With DFT-PBEsol, we obtain for Pd<sub>2</sub>LuLi (Fm-3m) a cell volume per atom of 16.8 A^3/atom.

With DFT (r2SCAN), we obtain for Ca<sub>2</sub>NaN (P-3m1) a cell volume per atom of 26.6 A^3/atom.